A neutral Rh vacancy in RhO2 (P42/mnm) (24-atom cell, O-rich) was studied in SevenNet-l3i5 (machine-learned potential), where its E_form equals 3.15 eV.
Within optB88-vdW, a neutral scandium vacancy defect (VSc) (site 2 of 2) in Sc2TaNbO8 (scandium tantalum niobium oxide) (P2) (24-atom supercell, referenced to the pure elements) (remark: doubtful: it includes the strain energy of another functional's geometry) is found to have an E_form of 14.64 eV.
InGa3P2Sb2 (Fmm2) was studied in PET-MAD-S 1.6 (machine-learned potential), where its formation enthalpy equals -0.28 eV/atom.
The (110) facet of β1-NiZn (9.6 Å thin film) was studied in PBE, where its mean nearest-neighbor separation equals 2.489 Å, its slab thickness between the outermost nuclei equals 7.860 Å and its minimum interatomic distance equals 2.440 Å.
A 2D slab of beta-indium monoselenide (1 monolayer) was studied in LDA, where its formation enthalpy equals -0.44 eV/atom.
Within PBE+D3(BJ), NbWS4 (niobium tungsten sulfide) (P-6m2) is found to have an a of 3.225 Å and a c lattice constant of 12.00 Å.
Within PBEsol+D3(BJ), a neutral silver interstitial (Ag_{i}) in silver subfluoride (Ag2F) (supercell of 27 atoms) is found to have a density of states within about 0.4 eV of the Fermi energy of 0.147 states/eV per atom.
Nb substituting for Ta in TaWO4 (P-6m2) (1 in 4) was studied in rVV10, where its a equals 2.930 Å, its c lattice constant equals 9.821 Å, its avg. dopant–NN distance (6 neighbors) equals 2.105 Å and its relative change in volume per atom equals 0.116 %.
Within r2SCAN, a neutral oxygen vacancy defect (VO) (site 1 of 2) in PdCu2O4 (palladium copper oxide) (C2/c) (supercell of 28 atoms) is found to have a computed energy separation between the highest filled and lowest empty states of 0.000 eV.
Ti substituting for V in VW (Cmmm) (12.5% Ti) was studied in PBE, where its a equals 3.115 Å, its lattice parameter b equals 4.464 Å, its c lattice constant equals 4.315 Å, its avg. dopant–NN distance (8 neighbors) equals 2.718 Å and its relative change in volume per atom equals 1.097 %.
Sc2InGaO6 (R3) was studied in MACE-MPA-0 (machine-learned potential), where its bulk modulus K equals 166 GPa.
Within PBE, the (11-20) facet of hexagonal tungsten trioxide (P6/mmm) (5.0 Å thin film) is found to have a γ_surf of 1.82 J m⁻².
intermetallic Ti2MnOs (Fm-3m) was studied in PBE (remark: doubtful), where its spin polarization near EF equals -39.92 % and its highest spin moment of any atom equals 0.832 Bohr magnetons.
Within PET-MAD-S 1.6 (machine-learned potential), InBPAs (P3m1) is found to have a lowest q = 0 optical phonon frequency ν_opt (minus sign if imaginary) of 78.69 cm^-1.
Within PBEsol, BaSr3Sn4O8 (barium strontium tin oxide) (P1) (remark: doubtful: the cell and its end members may not have kept one structure) is found to have an E_mix (ref. BaSnO2 and SrSnO2, both P21/c) of 7.343 meV atom⁻¹.
Within PBE, Cu2FeGeS4 (Fmm2) is found to have an a of 7.545 Å, a lattice parameter b of 7.547 Å and a c lattice constant of 10.62 Å.